Calculated properties

AlGaSb2O8 in Cm | optB88-vdW | volume 12.9 Å^3/atom